Simulation summary

crystal	system	method	remark	harmonic wavenumber of the band's lowest mode [cm-1]	harmonic wavenumber of the band's highest mode [cm-1]	harmonic wavenumber (as seen by a field normal to the surface) [cm-1]	harmonic wavenumber (as seen by a field parallel to the surface) [cm-1]
α-cristobalite SiO2(101) surface with 4.9 single silanol groups per nm²	band of the Si-O stretch of OH bonded to Hf and Si (mixed with the motion of the slab's own bonds; bend of OH bonded to Si; 2 modes per cell) at the reacting site after the step O-HfCl3* + N2H4 → O-HfCl2(NHNH2)* + HCl (earlier: HfCl4 binds at O-H and loses Cl as HCl), cell covering 1.6 square nanometres	r2SCAN+rVV10	such values missed their lab check in r2SCAN+rVV10; the product may have lower forms; less sure, as it couples to atoms that were held	833	843	843	834